DFT results

crystal & case & theory & remark & result \\
\hline
elementary step AlCl3* → AlCl2* + Cl* on NiAl(110) (Al/Ni termination, PF3 precoverage 3.2 nm⁻²) & slab cell with a surface area of 0.94 nm² & harmonic transition-state theory on RPBE//rev-vdW-DF2 & may be too fast, as any rise to the separated fragments isn't counted & log10 of the reaction probability per collision from the gas (300 °C, if the layer doesn't block it) -9.8 \\
reaction HCOOH* → HCO* + OH* on Ru(0001) precovered with 3.1 Me-amd per nm² & 1.59 nm² cell, Me-amd: N,N'-dimethylacetamidinate & harmonic transition-state theory on RPBE//rev-vdW-DF2 & any barrier to entering the layer is left out & log10 of the reaction probability per collision from the gas (300 °C, if the layer doesn't block it) -19.8 \\
the reaction HCOOH* → COOH* + H* on Ir(211) precovered with 9.1 CO per nm² & 1.09 nm² cell & harmonic transition-state theory on rev-vdW-DF2 & this method missed its lab check on clean surfaces' barriers; any barrier to entering the layer is left out & log10 of the reaction probability per collision from the gas (300 °C, if the layer doesn't block it) -5.6 \\
Al(CH$_{3}$)$_{2}$Cl* → Al(CH$_{3}$)$_{2}$* + Cl* on F-precovered, Al-terminated Al$_{3}$Ti(110) (15.0 F/nm²) & lateral cell area: 1.4 nm² & harmonic transition-state theory on rev-vdW-DF2 & this method missed its lab check on clean surfaces' barriers; the layer has a lower arrangement that the search missed; the surface itself rearranges; the layer rearranges into a higher form than its reference, and a lower one may exist; may include a further rebuilding of the surface; any barrier to entering the layer is left out; only an estimate, as no saddle converged; may be too fast, as any rise to the separated fragments isn't counted & log10 of the reaction probability per collision from the gas (300 °C, if the layer doesn't block it) 0.0 \\
reaction Rh(CH2CHCHCH2)(Cp)* → Rh(cyclo[CCHCHCHCH])(CH2CHCHCH2)* + H* on Rh(211) precovered with 7.9 NH per nm² & lateral cell area: 1.78 nm² & harmonic transition-state theory on RPBE//rev-vdW-DF2 & may be too fast, as any rise to the separated fragments isn't counted & log10 of the reaction probability per collision from the gas (300 °C, if the layer doesn't block it) -29.8 \\
the reaction MoH2Cp2* → MoHCp2* + H* on Mo(321) precovered with 10.8 H per nm² & 1.67 nm² cell & harmonic transition-state theory on r²SCAN+rVV10//rev-vdW-DF2 & the same calculation in rev-vdW-DF2 missed its lab check on clean surfaces' barriers; may be too fast, as any rise to the separated fragments isn't counted & log10 of the reaction probability per collision from the gas (300 °C, if the layer doesn't block it) 0.0 \\
the reaction Co(tmeda)Cl2* → Co(tmeda)Cl* + Cl* on Si-terminated CoSi2(111) precovered with 2.7 N(CH3)2 per nm² & 1.49 nm² cell, tmeda: tetramethylethylenediamine & harmonic transition-state theory on r²SCAN+rVV10//rev-vdW-DF2 & the same calculation in rev-vdW-DF2 missed its lab check on clean surfaces' barriers; only an estimate, as no saddle converged; may be too fast, as any rise to the separated fragments isn't counted & log10 of the reaction probability per collision from the gas (300 °C, if the layer doesn't block it) 0.0 \\
reaction Ni(iPr-dad)2* → Ni(CH3CH(CH3)NCHCHNC(CH3)CH3)(iPr-dad)* + H* on Ni/Si-terminated NiSi(111) precovered with 2.6 Si per nm² & 1.54 nm² cell, iPr-dad: 1,4-diisopropyl-1,4-diazabutadiene & harmonic transition-state theory on RPBE//rev-vdW-DF2 & DFT didn't follow the whole path; may be too fast, as any rise to the separated fragments isn't counted & log10 of the reaction probability per collision from the gas (300 °C) -16.9 \\